First-principles data

Q: What does optB88-vdW//r2SCAN+rVV10 give for the reaction Mo(PhEt)2 → Mo(PhEt)* + PhEt* (Mo(PhEt)2 = bis(ethylbenzene)molybdenum) on bare Pt(111) (1.07 nm² cell) (remark: r2SCAN+rVV10 missed its lab check on barriers; a structure isn't fully relaxed; from a constrained structure, not a true saddle; its electronic state is in doubt)?
A: The E_TS relative to the separated reactants is -2.62 eV.

Q: What does r2SCAN on HSE06 geometries give for a substitutional nitrogen dopant next to a substitutional zinc dopant in diamond cubic elemental silicon (charge 0, spin 1/2, about Cs symmetry, nucleus: Si with 3 Si at 2.33 to 2.36 Å and 1 Zn at 2.39 Å, 3.87 Å from the atom with the most spin) (remark: rough, as it's sensitive to the k-mesh; the isotropic part lacks core polarization)?
A: The isotropic hyperfine constant a(²⁹Si) is 7.42 MHz and the axial component b of the ²⁹Si hyperfine tensor (A∥ = a + 2b) is -1.39 MHz.

Task: estimate the r2SCAN+rVV10 result for hydroxylated monoclinic ZrO2(-111) (4.5 bridging OH per nm²) with adsorbed COS (coverage 0.75 per nm², intact) (remark: a bond of the surface opens).
Answer: adsorbate charge state from Bader charge analysis (net charge, electron gain negative) -0.16 e and vacuum-level change caused by the adsorbate 0.50 eV

Q: What does RPBE give for Mn_4/TiN(111)-Ti (clean surface, Ti-terminated) (lowest form found, unreacted with the surface) (remark: the same calculation in r2SCAN+rVV10 missed its lab check; the slab's magnetism may be an artefact)?
A: The average binding energy per atom of the supported cluster, free-atom reference (positive = bound) is 2.96 eV and the fragmentation energy into adsorbed clusters of 2 and 2 atoms is 0.91 eV.

Task: estimate the CCSD(T)//ωB97X-D3(BJ) result for the gas-phase dissociative electron attachment e⁻ + Al(tBu) → Al + tBu⁻ (remark: not checked against measurements).
Answer: thermochemical threshold E_th(0 K) 2.52 eV

Task: estimate the scalar-relativistic r2SCAN result for the W + Os system (two neutral atoms in free space) (lowest electronic state found, classical scattering by the repulsive part of the potential, Os striking W at rest, by laboratory energy) (remark: not checked against measurements).
Answer: elastic stopping cross section at 203 eV 511 eV Å², elastic stopping cross section at 610 eV 1070 eV Å², elastic stopping cross section at 2035 eV 2180 eV Å² and elastic stopping cross section at 6104 eV 3900 eV Å²

Task: estimate the HSE06 result for the (321) twin boundary in rutile TiO2 (remark: not checked against measurements; may depend on the cell's size; a lower structure may exist; the cut leaves faces that lie above the crystal's plain ones; the boundary is a wide layer).
Answer: work of separation of the interface 1.45 J/m²

Q: What does r²SCAN give for ruthenium monoaluminide (Pm-3m, No. 221) (in hydrostatic tension) (remark: run without spin, though a magnetic state lies lower at the highest stress)?
A: The minimum phonon frequency over q-points commensurate with a small supercell at an average linear strain of 8% (excluding acoustic modes at Γ, imaginary given as negative) is 1.95 THz and the minimum phonon frequency over q-points commensurate with a small supercell at an average linear strain of 10% (excluding acoustic modes at Γ, imaginary given as negative) is 1.75 THz.

Task: estimate the PBEsol ΔSCF on r2SCAN+rVV10 geometries result for a surface O atom (bonded to 3 Al, and to Si of the adsorbate; 0.1 Å above the adsorbate-free surface's top heavy atom; one of 3 alike) beside reacted Si2Cl6 (split into Cl5Si2 (on Al and O) and Cl (on Al)) on bare α-Al2O3 (0001) substrate (coverage 0.73 per nm²) (remark: its lab check passed, but had no case like this; other products may be lower).
Answer: O 1s core ionization energy (relative to the vacuum level of the surface with no adsorbate, calibrated using one experimental peak) 536.82 eV and O 1s chemical shift referenced to the substrate's own O 1s line 1.36 eV

Task: estimate the r2SCAN with semicore states result for an O atom (bonded to 1 In, 1 Ga and 1 Zn at 1.83 to 2.11 Å) in non-crystalline In–Ga–Zn oxide with [In]:[Ga]:[Zn] = 1:1:2 (defect-free, quenched sample 5) (remark: such values missed their lab check; a learned potential made the glass).
Answer: nuclear quadrupole coupling constant C_Q of ¹⁷O 4.42 MHz

Task: estimate the r2SCAN+rVV10 result for HfCl4 adsorbed on a full inhibitor layer of methanethiol (bound by MeSH → CH3S* + ½ H2; 8.1 per nm²) on pristine W(110) (1.48 nm² cell).
Answer: smallest separation between an Hf atom of the molecule and an C atom of an inhibitor 3.60 Å, Δz of the precursor's Hf from the undisturbed layer's top heavy atom, positive above it 3.5 Å and Q_Bader(adsorbate) -0.08 e

Task: estimate the RPBE on rescaled rev-vdW-DF2 geometries result for As in place of one N atom in the top plane of the N-terminated ε-TaN(10-11) surface (As relaxes off the site) (remark: the same calculation in rev-vdW-DF2 missed its lab check on pure metals; metastable, as the impurity lies lower away from the site).
Answer: substitution energy (As taken from gaseous AsH3 minus 3/2 H2, N returned to gaseous NH3 minus 3/2 H2) -0.47 eV and solute segregation energy (zero at the corresponding site 4.8 Å deep, negative where this site is more stable) -4.85 eV

Q: What does CCSD(T)//ωB97X-D3(BJ) give for gaseous HfEt (name: ethylhafnium) (remark: not checked against measurements; more diffuse functions might bind the anion more; the ion is at best metastable)?
A: The adiabatic electron affinity (AEA) is 0.11 eV and the anion vertical electron detachment energy (VEDE) is 0.13 eV.

Task: estimate the ωB97X-D3(BJ) result for gaseous Hf(NMe2)2(OMe)⁻ (singlet, anion of: bis(dimethylamido)(methoxo)hafnium).
Answer: Hirshfeld atomic charge of Hf 0.17 e, q_min (Hirshfeld, one NMe2 ligand) -0.42 e, maximum dimethylamido ligand charge (Hirshfeld) -0.37 e and Hirshfeld charge on the methoxy ligand -0.38 e

Task: estimate the ωB97M-V with measured sublimation enthalpies and rev-vdW-DF2's formation energy of the solid result for the reaction Al(CH3)3(g) + CoCl2(g) → CoAl(s) + 1/2 C2H6(g) + 2 CH3Cl(g) (remark: this method missed its lab check).
Answer: 298 K reaction enthalpy -1.69 eV

Q: What does ωB97M-V//ωB97X-D3(BJ) (ωB97X-V for some structures) give for the gas-phase oxidative addition Ru(PhEt) + SiH4 → RuH(PhEt)(SiH3) (PhEt: ethylbenzene) (remark: this method missed its lab check on transition metals' reaction enthalpies)?
A: The reaction enthalpy ΔH_r (298 K) is -174.8 kJ mol⁻¹, the ΔG_rxn (100 °C, 1 bar) is -117.4 kJ mol⁻¹, the ΔG_rxn (200 °C, 1 bar) is -101.5 kJ mol⁻¹, the ΔG_rxn (300 °C, 1 bar) is -85.8 kJ mol⁻¹ and the ΔG_rxn (400 °C, 1 bar) is -70.2 kJ mol⁻¹.

Task: estimate the HSE06 (relaxed in HSE06) result for oxygen vacancy (V_O) in amorphous indium gallium oxide with In:Ga = 1:5 (mean over sites) (remark: a learned potential made the glass; not checked against measurements).
Answer: smallest single-jump barrier for the vacancy to move, charge +2 0.70 eV

Task: estimate the ωB97X-D3(BJ) result for gaseous Ru(CO)3⁻ (doublet, anion of: tricarbonylruthenium).
Answer: Hirshfeld atomic charge of Ru -0.01 e, least positive Hirshfeld partial charge among the CO ligands -0.35 e, most positive Hirshfeld charge on a single CO ligand -0.29 e, Hirshfeld spin density on Ru 0.59, minimum stockholder (Hirshfeld) spin population summed over C and O of one carbonyl ligand 0.09 and highest Hirshfeld spin population on one carbonyl ligand 0.16

Task: estimate the ωB97X-D3(BJ) result for gaseous AlH(OMe)2⁻ (doublet, anion of: hydridodimethoxoaluminium) (remark: the ion is at best metastable).
Answer: distance between the central Al atom and a coordinating H atom 1.621 Å, distance between the central Al atom and a coordinating O atom 1.771 Å, minimum H-Al-O angle 108 degrees, largest ∠H–Al–O 109 degrees and ∠O–Al–O 112 degrees

Task: estimate the r²SCAN result for the N vacancy in α-gallium mononitride (charge +3) (remark: a lower structure may have been missed; this charge state may not be the stable one).
Answer: vacancy–Ga distance (3 nearest Ga atoms) 2.35 Å and radial distance r from the vacancy to its 4th nearest gallium atom 2.44 Å

Q: What does ωB97M-V/SMD//B3LYP-D4 give for the aqueous cleavage of the Ga-P bond of Ga(OH)2(H2O)-PH2 (a cluster model of GaP) by acid hydrolysis with H3O⁺ (4 further explicit waters, etchant at 1 mol/L, hydrolysis) (remark: this method missed its lab check; includes the metal's uptake of water; the metal may hold too few waters)?
A: The G(reactant complex) − G(separated reactants) at 25 °C is -23.5 kJ mol⁻¹, the Gibbs energy at 25 °C of the hydrogen-transfer transition state TS1 with respect to the infinitely separated reactants is 47.0 kJ mol⁻¹, the ΔG(separated reactants → intermediate) at 25 °C (bond intact, no new groups on the metal other than aqua ligands) is 3.7 kJ mol⁻¹ and the ΔG_PC relative to isolated reactants (T = 25 °C) is -20.6 kJ mol⁻¹.

Task: estimate the PBE0-D3(BJ)//ωB97X-D3(BJ) result for gaseous GaEt3 (name: triethylgallium (TEGa)) (remark: not checked against measurements; the ion is at best metastable).
Answer: adiabatic electron affinity (AEA) -0.02 eV and anion vertical electron detachment energy (VEDE) 0.72 eV

Task: estimate the r2SCAN+rVV10 result for a neutral As atom on Ge's site in Ge(001)-(2×1):Cl (1.28 nm² cell).
Answer: d_avg of the As–host bonds with As in atomic layer 6 2.50 Å, mean length of the As atom's bonds to the host (in the ninth atomic layer) 2.50 Å and mean length of the As atom's bonds to the host (in the top atomic layer, without that site's Cl) 2.50 Å

Task: estimate the ωB97M-V//ωB97X-D3(BJ) result for the gas-phase dissociative electron attachment e⁻ + Se(SiMe3)Cl → Se(SiMe3) + Cl⁻ (remark: not checked against measurements).
Answer: thermochemical threshold E_th(0 K) -0.96 eV

Task: estimate the r2SCAN + transition-state theory with a kT/h prefactor result for an Al dangling bond (backed by three N) near the interface of Si3N4 on the polar faces of Al0.25Ga0.75N (0.7 Å into the Al0.25Ga0.75N from interface 1, the metal face, (0001), of Al0.25Ga0.75N against Si3N4, total charge +1, reaction: Al-H + H on an anion → bare Al + H2) (remark: one path at one site in one model; not checked against measurements).
Answer: base-10 logarithm of the zero-point-corrected forward rate in s⁻¹ at 125 °C 0.6, base-10 logarithm of the zero-point-corrected forward rate in s⁻¹ at 400 °C 5.9, log10 of the ZPE-corrected reverse rate constant in s⁻¹ at 125 °C 10.7 and log10 of the ZPE-corrected reverse rate constant in s⁻¹ at 400 °C 11.9

Q: What does r2SCAN ΔSCF on r2SCAN+rVV10 geometries give for a Cl atom (in ClMoO2; bonded to Mo) of the adsorbed product of the step O-H* + MoO2Cl2 → O-MoO2Cl* + HCl on hydroxylated monoclinic HfO2(-111), with 2.3 terminal OH and 2.3 bridging OH per nm² (coverage 0.76 per nm²) (remark: not checked against measurements; the product may have lower forms)?
A: The Cl 2p3/2 binding energy shift relative to Cl bonded to Mo in gas-phase MoO2Cl2 is -2.14 eV, the initial-state part of BE(Cl 2p3/2) − BE(2p3/2 of Mo-bonded Cl in MoO2Cl2 gas) is -0.87 eV and the final-state component ΔE_final of the Cl 2p3/2 shift from Cl bonded to Mo in MoO2Cl2 gas is -1.27 eV.

Task: estimate the r²SCAN result for a Ga atom (bonded to 4 O at 1.79 to 1.91 Å) in non-crystalline In–Ga–Zn oxide with [In]:[Ga]:[Zn] = 1:1:4 (defect-free, quenched sample 1) (remark: such values missed their lab check; a learned potential made the glass).
Answer: ⁷¹Ga quadrupole coupling constant (C_Q) -25.6 MHz and electric field gradient asymmetry parameter 0.53

Q: What does RPBE//r2SCAN+rVV10 give for the reaction Zr* + 4 F* + pyridine(g) → Zr vacancy + ZrF4(py)(g) (py = pyridine) at a top Zr atom (originally bonded to 6 F) on beta-ZrF4 (100) (1.54 nm² cell) (remark: not checked against measurements)?
A: The overall reaction energy per removed atom is 0.01 eV.

Q: What does PBEsol on r2SCAN geometries give for Al migration by the interstitial mechanism in TiB2 (P6/mmm) (remark: not checked against measurements; may not be converged with the cell's size)?
A: The dissolution energy of Al at the rate-limiting saddle point (reference: bulk aluminum) is 11.73 eV.

Q: What does ωB97M-V//PBE0-D3(BJ) give for the gas-phase reaction ZrH3 → ZrH2 + H (remark: not checked against measurements; a ground state's spin is unsure)?
A: The bond dissociation enthalpy (BDE) at 298 K is 307.3 kJ mol⁻¹, the Gibbs free energy change of the reaction at 298 K and 1 bar is 275 kJ mol⁻¹, the Gibbs free energy change of the reaction at 500 K and 1 bar is 253 kJ mol⁻¹ and the Gibbs free energy change of the reaction at 700 K and 1 bar is 231 kJ mol⁻¹.

Task: estimate the DD-RSH-CAM result for iron replacing hafnium in 1T-hafnium(IV) sulfide (P-3m1, No. 164) (remark: this charge state isn't settled).
Answer: nearest-neighbour Fe–S distance, charge state +1 2.43 Å, Fe off-site displacement, q = +1 0.01 Å, nearest-neighbour Fe–S distance, charge state 0 2.48 Å, Fe off-site displacement, q = 0 0.01 Å, nearest-neighbour Fe–S distance, charge state -1 2.49 Å and Fe off-site displacement, q = -1 0.00 Å

Task: estimate the r²SCAN result for B-doped wurtzite Ga0.75Sc0.25N with B on 16.7% of cation sites (stress-free, one quasi-random Ga28Sc12B8N48 cell, uniform polarization reversal through the layered hexagonal structure) (remark: not checked against measurements).
Answer: energy barrier to polarisation reversal, ΔE_b 232.4 meV per formula unit and ΔE between final and initial polarization states, E_final − E_initial, with dopants kept on their original sites -14.5 meV per formula unit